When amorphous HfO2 with 7.5 HF nm⁻² adsorbed on the clean surface (A = 1.20 nm² per surface cell) is calculated with r2SCAN+rVV10 (remark: a rebuilt layer, which a real surface needn't reach; one patch of a glass that a learned potential made), the number of broken back bonds in the cell is 5.